{"compound": "triclinic Zr3Y4O12", "space_group": "P-1, triclinic", "system": "(21-3) surface, Y2ZrO6-terminated, with Zr beneath", "method": "r²SCAN", "occupied surface-state energy relative to the VBM [eV]": 0.36, "offset of the empty surface band minimum below the bulk CBM [eV]": 0.11, "mean of the two principal surface stresses (tension positive) [N/m]": 1.2}
{"compound": "Ca(OH)Cl", "space_group": "P63mc", "system": "Mn on Ca's site", "method": "r2SCAN with HSE06 band edges", "zero-phonon line for electron capture in charge state +1 [eV]": 4.74, "relaxation energy for electron capture in charge state +1 [eV]": 1.54, "mean phonon energy Eph for capture of an electron by the +1 charge state [meV]": 57, "lower bound to the Huang-Rhys S factor for electron capture at a centre in charge state +1": 26.9, "configuration-coordinate crossing-point barrier for electron capture by the +1 charge state [eV]": 1.66, "free-to-bound emission peak (radiative electron capture, initial q = +1) [eV]": 3.20}